formula & symmetry & theory & result \\
\hline
MgCdHg3O5 & P1 & PBEsol & shear modulus (Hill average) 17.80 GPa; Young's modulus (Hill average) 49.77 GPa; highest zone-centre vibration of the computed cell 570.4 cm⁻¹; Poisson's ratio (Hill average) 0.398; longitudinal speed of sound in a polycrystal 3.479 km/s; transverse speed of sound in a polycrystal 1.431 km/s \\
tetragonal HfWSi (hafnium tungsten silicide) & P4/nmm, no. 129 & rev-vdW-DF2 & volume 16.8 Å³ per atom \\